Simulation summary

compound; space group; system; functional; result; lab value
Na3Co2S2Cl3; I4/mmm; -; r2SCAN+rVV10; "theoretical density 3.07 g/cm3; energy of cohesion 3.72 eV/atom; density of states at the Fermi level 0.192 per eV per atom"; -
CsCuCrSe3; Cmcm; -; DFT-PBE; "maximum local magnetic moment 2.71 μB; net magnetization 0.18 T; magnitude of the spin polarisation P at the Fermi energy 65 %; E(lowest non-FM order) − E(FM) 2 meV per magnetic atom"; -
CoMnAs; Pnma; -; DFT-r2SCAN; average volume per atom 13.3 Å³ per atom; -
AlZn₂CuPo₄; Pmn2₁; -; DFT-HSE06; computed band gap E_g 0.56 eV; -
CdTiB₂O₆; R3̄; -; DFT-r2SCAN; enthalpy of formation -2.59 eV/atom; -
V₃Sc₂F₁₅; Pmm2; -; r2SCAN+U; enthalpy of formation -3.60 eV/atom; -
Zr2TiFe3Si3; Ima2; no spin; DFT-r2SCAN; enthalpy of formation -0.55 eV/atom; -
AgTaO3; R-3c; -; DFT-HSE06; "computed smallest valence-to-conduction band separation at the same k-point 3.60 eV; theoretical density 9.20 g/cm3; E_compound − E_competing phases 8 meV per atom"; AgTaO3 (perovskite type): density = 9.244 g/cm³ (X-ray cell volume)
NiCrF6; R-3; -; r2SCAN+U+rVV10; "theoretical density 4.15 g/cm3; E_compound − E_competing phases -34 meV per atom"; -
Ga₄Li; I4/m; -; DFT-PBE; "theoretical density 5.42 g/cm3; energy of cohesion 2.55 eV/atom; density of states at the Fermi level 0.33 per eV per atom"; -
Ir₃GdB₂; P6/mmm; -; DFT-r2SCAN; "rigidity modulus 141.4 GPa; elastic modulus (E) 360 GPa"; -
GaScI₆; R3; -; r2SCAN+rVV10; net magnetization 0.00 μB per atom; -
WRb₂O₄; P2₁/m; -; DFT-PBE; net magnetization 0.00 μB per atom; -
Rh₃Fe; Pm3̄m; -; DFT-r2SCAN; "maximum local magnetic moment 3.38 μB; net magnetization 0.91 T; magnitude of the spin polarisation P at the Fermi energy 15 %; E(lowest non-FM order) − E(FM) 11.6 meV per magnetic atom"; -
Ca₅P₃H; P6₃/mcm; -; DFT-HSE06; computed smallest valence-to-conduction band separation at the same k-point 1.41 eV; -
Ag₅Ba; P6/mmm; -; DFT-r2SCAN; "rigidity modulus 16 GPa; elastic modulus (E) 44 GPa"; -